Simulation summary

Crystal, Space group, System, Functional, Surface energy per unit area [J/m^2]
ScCd3(0001) slab, P6_3/mmc, 7.2 Å film, PBEsol, 1.0